Calculated properties

Within DD-RSH-CAM with spin-orbit coupling, BaCu2TeSe in Pnma, no. 62 is found to have a computed excess of the least direct gap over the band gap by DD-RSH-CAM of 0.00 eV. Within hybrid DFT (HSE06), TaMoO4 in Pbcn, no. 60 is found to have a computed band gap of 2.32 eV. In23TcAs7Te24Se in Cm, no. 8 was studied in r²SCAN+rVV10, where its volume equals 33.5 Å³ per atom. Within r²SCAN+rVV10, Bi8Mo7Se14S12 in P3, no. 143 (elements: metals) is found to have an energy of the cheapest swap of two unlike atoms of 7.14 eV. Hf12Re5Os4Ag5 in P4/mmm, no. 123 was studied in DFT (r2SCAN), where its formation energy equals -0.43 eV per atom. NiCuZn2 in P4/mmm, no. 123 was studied in DFT (r2SCAN), where its volume equals 12.0 Å³ per atom. Cu at infinite dilution in Co2HfGe in Fm-3m, no. 225 was studied in DFT (r2SCAN), where its heat of solution of Cu equals 0.65 eV, its heat of solution of Cu at saturation equals 0.65 eV, its change of volume by one atom of Cu equals -3.0 Å³ and its excess of the heat at saturation over that from the element equals 0.00 eV. Within DFT (r2SCAN), Nb4O5N3 in Cm, no. 8 is found to have a formation energy of -2.13 eV per atom. Within r²SCANh, KHf2N3 in I4/mmm, no. 139 is found to have a magnetic moment of 0.00 μB per atom. Within DFT (r2SCAN), CuAgAl in P2/m, no. 10 is found to have a formation energy of -0.10 eV per atom. CoBeP in Pnma, no. 62 was studied in DFT (r2SCAN), where its volume equals 10.8 Å³ per atom. TlCo3S5 in P2_1/m, no. 11 was studied in r²SCAN+rVV10, where its bulk modulus equals 83 GPa. Within DFT (r2SCAN), Sr23SnSi8O40 in P4 is found to have a density of 4.77 g/cm³, an energy above competing phases of 35 meV/atom and a cohesive energy of 5.87 eV/atom. Within DFT (r2SCAN), CuMg8Zn6AlSe16 in I-42m is found to have a formation energy of -1.12 eV per atom. Within DFT (r2SCAN), Cu3Te in R-3m, no. 166 is found to have a density of 7.13 g/cm³, an energy above competing phases of 47 meV/atom, a cohesive energy of 3.50 eV/atom and a states at Fermi level of 0.51 per eV per atom. Within r²SCAN+rVV10, CsRbPdGe2 in C2 is found to have a density of 4.97 g/cm³, an energy above competing phases of 133 meV/atom, a cohesive energy of 3.05 eV/atom and a states at Fermi level of 0.38 per eV per atom. H in an interstitial position in PbTiI6 in P-3m1, no. 164 was studied in the study of a defect (r²SCAN+rVV10, against HSE06's band edges), where its formation energy of interstitial H⁺ at the valence-band top equals 0.69 eV and its defect's formation energy in mid-gap, under the growth that favours it equals 1.94 eV. Within DFT (r2SCAN), Nb2O5 (niobium(V) oxide) in Pmmn, no. 59 is found to have a formation energy of -2.88 eV per atom. In experiments on Nb2O5 (phase not stated), the formation enthalpy is -2.869 eV/atom (298 K). Within DFT (r2SCAN), Y7Co6Al5 in C2/m, no. 12 is found to have a density of 5.36 g/cm³, an energy above competing phases of 19 meV/atom, a cohesive energy of 4.50 eV/atom and a states at Fermi level of 0.62 per eV per atom. MgHgO2 in P63/mmc was studied in hybrid DFT (HSE06), where its computed least direct gap equals 3.46 eV and its computed band gap with spin-orbit coupling equals 3.08 eV. Mg9Zn2O10(OH)F in R-3m, no. 166 was studied in r²SCAN+rVV10, where its holes' least distance to the next band, among the states near their edge equals 0.00 eV, its hole mass in the lightest direction equals 2.00 mₑ, its distance from the holes' edge to the other spin's equals 0.00 eV and its holes' distance to the next band at their edge equals 0.00 eV. CaGeSCl in P-3m1, no. 164 was studied in DFT (r2SCAN), where its bulk modulus equals 20 GPa. K2Ca5S2 in P-3m1, no. 164 was studied in r²SCAN+rVV10, where its magnetic moment equals 0.08 μB per atom. LiZnSb in F-43m was studied in DFT (r2SCAN), where its magnetic moment equals 0.00 μB per atom.